Calculated properties

With PET-OMat-S (machine-learned potential), we obtain for Ti<sub>2</sub>CSn MAX phase (No. 194) ([0001] axis strained uniaxially by +1%) an E<sub>strained</sub> − E<sub>unstrained</sub> of 1.052 meV per atom and a longitudinal stress in uniaxial tension (+) or compression (−) of 2.285 GPa.
With GFN1-xTB (tight binding), we obtain for B1 titanium monocarbide (-1.6% isotropic strain within the (001) plane) an E<sub>strained</sub> − E<sub>unstrained</sub> of 8.216 meV per atom and a ⟨σ<sub>∥</sub>⟩ (tension positive) of -8.727 GPa.
With GFN1-xTB (tight binding), we obtain for GaAlP2 (P-4m2) (+3.6% biaxial strain in the (110) plane) an E<sub>strained</sub> − E<sub>unstrained</sub> of 16.91 meV per atom and a ⟨σ<sub>∥</sub>⟩ (tension positive) of 3.306 GPa.
Calculations on PbFCl-type lanthanum fluoride sulfide (-1.5% isotropic strain within the (001) plane) with DFT-LDA yield an E<sub>strained</sub> − E<sub>unstrained</sub> of 4.432 meV per atom and a ⟨σ<sub>∥</sub>⟩ (tension positive) of -2.644 GPa.
Calculations on ordered Sn<sub>0.25</sub>Si<sub>0.75</sub> (No. 42) (+1% isotropic strain within the (001) plane) with optB88-vdW yield an E<sub>strained</sub> − E<sub>unstrained</sub> of 1.863 meV per atom and a ⟨σ<sub>∥</sub>⟩ (tension positive) of 1.179 GPa.
With PET-OMat-S (machine-learned potential), we obtain for α-aluminum trifluoride (No. 167) (-1.5% isotropic strain within the (0001) plane) an E<sub>strained</sub> − E<sub>unstrained</sub> of 0.994 meV per atom and a ⟨σ<sub>∥</sub>⟩ (tension positive) of -0.931 GPa.
With DFT (PBEsol), we obtain for gray antimony (Sb) (+2% biaxial strain in (0001), no Poisson relaxation) an E<sub>strained</sub> − E<sub>unstrained</sub> of 9.134 meV per atom and a ⟨σ<sub>∥</sub>⟩ (tension positive) of 2.369 GPa.
Calculations on rock-salt tantalum monocarbide (No. 225) ([001] axis strained uniaxially by +2.4%) with MACE-MPA-0 (machine-learned potential) yield an E<sub>strained</sub> − E<sub>unstrained</sub> of 12.09 meV per atom and a longitudinal stress in uniaxial tension (+) or compression (−) of 14.05 GPa.
With GFN1-xTB (tight binding), we obtain for omega-titanium (-1% isotropic strain within the (0001) plane) an E<sub>strained</sub> − E<sub>unstrained</sub> of 2.304 meV per atom and a ⟨σ<sub>∥</sub>⟩ (tension positive) of -3.285 GPa.
Calculations on InBN<sub>2</sub> (No. 115) (+1% biaxial strain in (001), no Poisson relaxation) with PET-OMAD-S (machine-learned potential) yield an E<sub>strained</sub> − E<sub>unstrained</sub> of 2.824 meV per atom and a ⟨σ<sub>∥</sub>⟩ (tension positive) of 4.461 GPa.
Calculations on α-tin (-1% isotropic strain within the (001) plane) with GFN1-xTB (tight binding) yield an E<sub>strained</sub> − E<sub>unstrained</sub> of 1.227 meV per atom and a ⟨σ<sub>∥</sub>⟩ (tension positive) of -0.590 GPa.
Calculations on ordered Mg<sub>0.5</sub>Zn<sub>0.5</sub>O (No. 115) (+1.6% isotropic strain within the (100) plane) with PET-OMat-S+D3(BJ) (machine-learned potential) yield an E<sub>strained</sub> − E<sub>unstrained</sub> of 4.139 meV per atom and a ⟨σ<sub>∥</sub>⟩ (tension positive) of 3.454 GPa.
With DFT (PBEsol), we obtain for antiperovskite Na<sub>3</sub>OCl (+1% isotropic strain within the (001) plane) an E<sub>strained</sub> − E<sub>unstrained</sub> of 0.853 meV per atom and a ⟨σ<sub>∥</sub>⟩ (tension positive) of 0.814 GPa.
With r2SCAN meta-GGA, we obtain for antifluorite magnesium stannide (-1.5% isotropic strain within the (001) plane) an E<sub>strained</sub> − E<sub>unstrained</sub> of 3.691 meV per atom and a ⟨σ<sub>∥</sub>⟩ (tension positive) of -1.556 GPa.
Calculations on cooperite (platinum monosulfide) ([001] axis strained uniaxially by +1.5%) with DFT-LDA yield an E<sub>strained</sub> − E<sub>unstrained</sub> of 2.409 meV per atom and a longitudinal stress in uniaxial tension (+) or compression (−) of 2.887 GPa.
With PET-OMat-S (machine-learned potential), we obtain for α-LiAlO2 (R-3m) (-4.5% uniaxial strain along [0001], other dimensions held) an E<sub>strained</sub> − E<sub>unstrained</sub> of 13.85 meV per atom and a longitudinal stress in uniaxial tension (+) or compression (−) of -12.66 GPa.